{"formula": "rhombohedral calcium magnesium manganese oxide Ca3MgMnO6", "sg": "R-3c", "case": "at T = 600 K", "xc": "r2SCAN+U", "frequency below which heat is carried (50%) [cm-1]": 104, "frequency below which heat is carried (90%) [cm-1]": 327}